compound; space group; method; result
Gd4B4O11F2; C2/c; r²SCAN; "max. atomic-sphere spin moment ms 6.89 μ_B; min E(other magnetic orders) − min E(altermagnetic orders) -0.1 meV per magnetic atom"
Rh4Cr3Ge; I4/mmm; r²SCAN; max. atomic-sphere spin moment ms 2.93 μ_B